First-principles data

Mg2SnGeO6 (space group Cm) / MACE-MPA-0 (machine-learned potential) (remark: doubtful: the cell and its end members may not have kept one structure) / ΔH_mix relative to MgGeO3 (Cm) and MgSnO3 (Cm) -19.29 meV per atom